DFT results

| Compound | Space group | System | Functional | Remark | Result | experimental value |
|---|---|---|---|---|---|---|
| CsCl-type ruthenium aluminide | - | (1 1 0) surface, 10.5 Å film | PBEsol | - | average nearest-neighbor distance 2.568 Å; film thickness t from the outermost nuclear positions 8.410 Å; shortest interatomic distance 2.560 Å | - |
| CdMgO3Zn | Cm, no. 8 | - | PBEsol | - | enthalpy of formation -1.71 eV atom⁻¹ | - |
| Al2NiTa | I-4m2, no. 119 | (1 0 0) surface, 3.8 Å film | PET-OMat-S (machine-learned potential) | - | surface energy 1.66 J m-2 | - |
| AgCrSeTe | R3m, no. 160 | (11-20) surface, 3.8 Å film | LDA | - | total magnetic moment per atom 0.75 μ_B/atom | - |
| GaIn2Se4 | - | neutral Se vacancy (V_{Se}) (next to 1 Ga) in a sheet, 28-atom cell, from the pure elements | PBEsol | - | defect formation energy 0.60 eV | - |
| HfSe3TeZr | P3m1, no. 156 | neutral Hf vacancy (V_{Hf}), 24-atom cell | LDA | - | D(E) averaged from about 0.4 eV below to about 0.4 eV above E_F 0.280 states/eV per atom | - |
| Al3AsN2 | Imm2, no. 44 | neutral As vacancy (V_{As}), 30-atom cell | r2SCAN+SOC | - | D(E) averaged from about 0.4 eV below to about 0.4 eV above E_F 0.100 states/eV per atom | - |
| SSbScSeTe | - | sheet | LDA | doubtful: it includes the strain energy of another functional's geometry | enthalpy of mixing from the two-dimensional end members ScSbSe2Te and ScSbS2Te of the same structure type -0.173 meV/atom | - |
| Pt2SSe2Te | Cm | (010) surface, 5.7 Å film | PBEsol | - | D(E) averaged from about 0.2 eV below to about 0.2 eV above E_F 0.421 states/eV per atom | - |
| hexagonal gallium telluride | P63/mmc, no. 194 | - | PBE | doubtful: it includes the strain energy of another functional's geometry | enthalpy of formation -0.35 eV atom⁻¹ | GaTe (C2/m): formation enthalpy -78 kJ/mol (298 K, calorimetry) |
| delafossite CoO2Pd | - | (10-10) surface, 5.8 Å film | r2SCAN | - | surface energy 2.39 J m-2 | - |
| Mg3O5Zn2 | C2/m, no. 12 | - | PBE | - | lattice parameter a 10.04 Å; b 3.035 Å; unit-cell parameter c 7.421 Å | - |
| 1T-HfSe2 | P-3m1 | sheet, 1 layer | PBE | - | electron affinity χ 4.93 eV | - |
| 2H-tungsten diselenide | P63/mmc, no. 194 | neutral interstitial O atom (O_{i}), 24-atom cell, W-rich | LDA | doubtful: it includes the strain energy of another functional's geometry | defect formation energy -0.80 eV | - |
| CHf3N2 | I4/mmm, no. 139 | (1 1 0) surface, 11.4 Å film | PBE | - | surface energy 1.56 J m-2 | - |
| Cu2Sb2Sr | P4/nmm, no. 129 | neutral Sb vacancy (V_{Sb}) (5-fold site), 30-atom cell, from the pure elements | PET-OMat-S (machine-learned potential) | - | defect formation energy 2.43 eV | - |
| FeNi | R-3m, no. 166 | (11-20) surface, 6.2 Å film | PBEsol | - | surface energy 2.63 J m-2 | - |
| Cd4MgTe8Zn3 | I-4m2, no. 119 | - | PET-OMAD-S+D3(BJ) (machine-learned potential) | - | transverse acoustic velocity v_T in polycrystalline form 1.677 km s⁻¹; θ_D from elastic constants 179.5 K | - |
| MoSiO4 | Cmmm | (100) surface, 6.3 Å film | PBEsol | - | vacuum work function 5.45 eV | - |
| gallium phosphide | - | (1 1 0) surface, 7.8 Å film | PBE | - | IP 5.38 eV | ionisation energy 5.98 eV (single crystal, (110) face, 1x1 surface) |
| tantalum pentoxide | Cmmm, no. 65 | (0 1 0) surface, 6.5 Å film | revPBE | - | electron affinity χ 3.46 eV | Ta2O5 (phase not stated): electron affinity 3.2 eV |
| GeSb2SeTe3 | R3m, no. 160 | - | LDA | - | elastic stiffness c33 51.07 GPa; elastic stiffness c44 34.39 GPa; ν (Hill average) 0.237 | - |
| HfSSe | P21/m, no. 11 | sheet, 3 layers | r2SCAN+D3(BJ) | doubtful | electron effective mass 0.43 m0 | - |
| N4NbO2Sc2Ta | Amm2, no. 38 | - | PBE | - | Hill-averaged shear modulus G_H 36.13 GPa; polycrystalline Young's modulus (Hill) 100.2 GPa; maximum zone-centre phonon frequency ω_max of the modelled cell 840.1 cm^-1; E_mix (ref. ScNbN2O and ScTaN2O, both Cmmm) 0.287 meV/atom; ν (Hill average) 0.387; longitudinal sound speed in the polycrystalline material 6.564 km s⁻¹ | - |